Calculated properties

LDA run on U2Co3Si [P63/mmc] finished: net magnetization = 0.0 μB per atom
TASK run on Co4Al3Ge [Pmmm], -3% uniaxial strain along [001], other dimensions held finished: net magnetization = 0.2 μB per atom
LDA run on Ba2CoAu [R3m], with the lattice vectors of Ba2IrAu finished: net magnetization = 0.3 μB per atom
PBEsol run on CrCo4Al3 [P4/mmm] finished: net magnetization = 0.4 μB per atom
WC run on SrMoF6 [Fm-3m] finished: net magnetization = 0.2 μB per atom
LDA run on CrPt2In [P4/mmm], -1.2% biaxial strain in the (001) plane finished: net magnetization = 0.0 μB per atom
v2-sregTM run on MnCo2Al [Fm-3m], (110)-plane biaxial strain: +1.6%, cell clamped out of plane finished: net magnetization = 1.0 μB per atom [experimental value: unstrained MnCo2Al (L2_1 Heusler, Fm-3m): saturation moment per atom 1.01 μB]
r²SCAN run on Hf3VCo4 [P4/mmm] finished: net magnetization = 0.6 μB per atom
HSE06 run on CdCr2VO6 [R3], +3% uniaxial strain along [11-20], other dimensions held finished: net magnetization = 0.7 μB per atom
PBEsol+SOC run on orthorhombic CuGeO3 [Pmma] finished: net magnetization = 0.2 μB per atom
HSE06 run on Cs2KCrBrCl5 [I4mm] finished: net magnetization = 0.3 μB per atom
HSE06 run on Fe2CoMn3 [P2/m], under biaxial strain of -0.5% in the (010) plane finished: net magnetization = 0.0 μB per atom
HSE06 run on C2H8MnN2O4Te2 [P21/c], at 8 GPa finished: net magnetization = 0.3 μB per atom
LDA run on FeCo7 [P-6m2] finished: net magnetization = 1.7 μB per atom
PBEsol run on MnNi6Cd [P-6m2] finished: net magnetization = 0.7 μB per atom
PBEsol run on Co9AgCu2 [P-1], (001)-plane biaxial strain: -1.5%, cell clamped out of plane finished: net magnetization = 1.2 μB per atom
HISS run on Ti3Pd2PtIn3 [P-62m], uniaxially strained by +2.4% along [0001] finished: net magnetization = 0.4 μB per atom
r²SCAN run on Co2Sn3 [P-4c2] (remark: doubtful) finished: net magnetization = 0.4 μB per atom
LDA run on Ni9InSn2 [P4/mmm] finished: net magnetization = 0.0 μB per atom
PBEsol run on Ba2FeTaO6 [P4/mmm] (remark: not the ground state) finished: net magnetization = 0.4 μB per atom
r²SCAN run on FeMnPt3Ni [P4mm], under 6 GPa pressure (remark: not the ground state) finished: net magnetization = 1.5 μB per atom
r²SCAN run on Co4Pd3Ni3 [P3m1], uniaxially strained by +1% along [11-20] finished: net magnetization = 1.1 μB per atom
optB88-vdW run on CaMn2C2 [Fddd], FM ordering finished: net magnetization = 0.3 μB per atom
WC run on FeNbGe2 [Pmmn], 90-degree spiral spin configuration finished: net magnetization = 0.0 μB per atom